First-principles data

formula & case & functional & remark & result \\
\hline
SiO2 film on the Si(110) substrate & mean line of the regular Si atoms inside the Si in a stack & PBEsol ΔSCF on HSE06 geometries & one small model of the interface & Si 2p binding energy relative to the Si valence band maximum, calibrated to one measured line 99.59 eV \\
4H-SiC/SiO2 heterostructure formed on the polar faces (model no. 4) & mean line of the regular Si atoms inside the 4H-SiC in a stack & PBEsol ΔSCF on HSE06 geometries & one small model of the interface & EB(Si 2p) relative to E_VBM(4H-SiC), calibrated to one measured peak 99.79 eV \\